Simulation summary

The reaction O-H* + Hf(NMe2)4 → O-Hf(NMe2)3* + HNMe2 (Hf(NMe2)4 = tetrakis(dimethylamido)hafnium) at a full inhibitor layer of 1-hexyne (bound by BuCCH + OH* → C6H9* + H2O; 5.0 per nm²), less one molecule per cell, on amorphous HfO2 with 6.7 OH per nm² (1.19 nm² cell, gas at 10 Pa) was studied in transition-state theory on ωB97M-V//r2SCAN+rVV10 (remark: not checked against measurements; a surface atom is drawn up, over an unknown barrier; an unconfirmed saddle; one patch of a glass that a learned potential made; with estimated vibrations), where its Arrhenius activation energy of the reaction from the adsorbed state at 250 °C equals 1.62 eV, its log10 of the rate constant from the adsorbed state in s⁻¹ at 250 °C equals -5.7, its lg(k_rev/s⁻¹), T = 250 °C equals 6.2 and its log10 of the reaction probability at 250 °C equals -16.2.